First-principles data

clean copper (110) versus OH-terminated amorphous SiO2 (4.1 OH/nm²), initial uptake of HfCl4 with no inhibitor, precursor gas at 10 Pa by transition-state theory on rev-vdW-DF2//r2SCAN+rVV10 (no better than guessing on published processes) (remark: this method missed its lab check on sticking probabilities; first steps on ideal surfaces, not a film's selectivity; one patch of a glass that a learned potential made; the slab has a lower form; this approach missed its lab check on selectivity; uptake on Cu(110) may be too high) -> log10 of the relative uptake rate on Cu(110) versus SiO2 at 150 °C 0.1